First-principles data

CuCl surface with (110) orientation, top Cu atom (originally bonded to 3 Cl) carrying 2 N2H4, 1.60 nm² cell | r2SCAN+rVV10 (remark: the whole slab distorted, so it may not be the real surface) | Bader charge of the Cu atom: 0.60 e | total Bader charge of the ligands: 0.30 e | outward displacement of the Cu atom: 1.64 Å | length of the Cu atom's shortest bond to the surface: 2.59 Å | number of the Cu atom's remaining bonds to the surface: 1
orthorhombic ordered Mg0.5Zn0.5O [Pmc2_1, No. 26], Cu interstitial defect (Cu_{i}), an ordered alloy | DFT (r2SCAN) | Bader charge of the Cu atom (defect charge +2): 1.04 e | Bader charge of the Cu atom (defect charge +1): 0.53 e